Formula  Case  Theory  Remark  log10 of the equilibrium fractional coverage by the intact molecule at 250 °C, ignoring reactions
bare (110) face of molybdenum  tricarbonyl(trimethylenemethane)ruthenium adsorbed on a full inhibitor layer of acetic acid (bound by AcOH → C2H3O* + O* + ½ H2; 3.9 per nm²), at a gas pressure of 10 Pa, in a 1.54 nm² simulation cell  transition-state theory on r²SCAN+rVV10  not checked against measurements; the inhibitors move aside, over an unknown barrier; with estimated vibrations  -9.5
bare (110) face of tungsten  tetraisopropoxohafnium adsorbed on a full inhibitor layer of (dimethylamino)trimethylsilane (bound by SiMe3(NMe2) → SiC5H14N* + ½ H2; 2.0 per nm²), less one molecule per cell,, at a gas pressure of 10 Pa, in a 1.48 nm² simulation cell  transition-state theory on optB88-vdW//r²SCAN+rVV10  not checked against measurements; with estimated vibrations  -2.7
bare (0001) face of ruthenium  methoxo(methyl)bis(methylcyclopentadienyl)hafnium adsorbed on a full inhibitor layer of trimethoxy(propyl)silane (bound by Si(nPr)(OMe)3 → SiC6H15O3* + ½ H2; 1.9 per nm²), at a gas pressure of 10 Pa, in a 1.57 nm² simulation cell  transition-state theory on r²SCAN+rVV10  not checked against measurements; with estimated vibrations  -8.0
amorphous HfO2 with 6.7 OH per nm²  tricarbonyl(trimethylenemethane)ruthenium adsorbed on a full inhibitor layer of acetic acid (bound by AcOH + OH* → C2H3O2* + H2O; 6.7 per nm²), 1.19 nm² cell, gas at 10 Pa  transition-state theory on HSE06-D3(BJ)//r²SCAN+rVV10  not checked against measurements; one patch of a glass that a learned potential made; with estimated vibrations  -8.2